Simulation summary

## HfZrTi2As2 (Cmcm)
DFT-r2SCAN results
average nearest-neighbor distance around Hf (CN = 5): 2.771 angstrom